Simulation summary

compound	space group	method	colour CIELAB (L*)	colour CIELAB (a*)	colour CIELAB (b*)	colour CIELAB (C*)
In₂Au₃Li₃	R3m, rhombohedral	r²SCAN	85	-1	1	1
PtPd₂P	Pnma, orthorhombic	r²SCAN	77	4	8	9
In₂Ag₇Sr₃	R3̄m, rhombohedral	r²SCAN	89	0.00	4	4
Hf3Co2Rh	Cmmm	r²SCAN	72	1	-1	1